DFT results

When gaseous SiH3(StBu) (name: (tert-butanethiolato)silane) is calculated with ωB97M-V//ωB97X-D3(BJ), the S 3p share of the orbital emptied by vertical ionization is 85 %, the H 1s share of the orbital emptied by vertical ionization is 9 % and the root-mean-square radius of the orbital emptied by vertical ionization is 1.6 Å. When gaseous AlMe2(StBu) (name: (tert-butanethiolato)dimethylaluminium) is calculated with ωB97M-V//ωB97X-D3(BJ), the S 3p share of the orbital emptied by vertical ionization is 85 %, the Al 3p share of the orbital emptied by vertical ionization is 6 % and the root-mean-square radius of the orbital emptied by vertical ionization is 1.5 Å. When gaseous GaS (name: gallium monosulfide) is calculated with ωB97M-V//ωB97X-D3(BJ), the S 3p share of the orbital emptied by vertical ionization is 85 %, the Ga 4p share of the orbital emptied by vertical ionization is 12 % and the root-mean-square radius of the orbital emptied by vertical ionization is 1.4 Å. We ran ωB97M-V//ωB97X-D3(BJ) on gaseous Si(SH)4 (name: tetrakis(sulfanyl)silane) and found that its S 3p share of the orbital emptied by vertical ionization is 98 % and its root-mean-square radius of the orbital emptied by vertical ionization is 2.2 Å. When gaseous AuS (name: gold monosulfide) is calculated with ωB97M-V//ωB97X-D3(BJ), the S 3p share of the orbital emptied by vertical ionization is 90 %, the Au 5d share of the orbital emptied by vertical ionization is 9 % and the root-mean-square radius of the orbital emptied by vertical ionization is 1.5 Å. We ran ωB97M-V//ωB97X-D3(BJ) on gaseous GaMe2(SMe) (name: (methanethiolato)dimethylgallium) and found that its S 3p share of the orbital emptied by vertical ionization is 85 %, its Ga 4p share of the orbital emptied by vertical ionization is 6 %, its H 1s share of the orbital emptied by vertical ionization is 6 % and its root-mean-square radius of the orbital emptied by vertical ionization is 1.5 Å. We ran ωB97M-V//ωB97X-D3(BJ) on gaseous PCl2(SMe) (name: dichloro(methanethiolato)phosphine) and found that its S 3p share of the orbital emptied by vertical ionization is 82 %, its Cl 3p share of the orbital emptied by vertical ionization is 10 %, its H 1s share of the orbital emptied by vertical ionization is 5 % and its root-mean-square radius of the orbital emptied by vertical ionization is 1.6 Å.